According to DFT (PBEsol), GeSiC2 (P3m1) has a lowest ω_opt(Γ) (< 0 if imaginary) of 133.4 cm⁻¹, an average high-frequency dielectric constant of 7.582, a polarization-averaged long-wavelength refractive index of 2.754 and a birefringence (ne − no) of 0.061.

At the PET-OMat-S (machine-learned potential) level, intermetallic Zn2Pb (Fd-3m, no. 227) shows a lowest ω_opt(Γ) (< 0 if imaginary) of 41.39 cm⁻¹.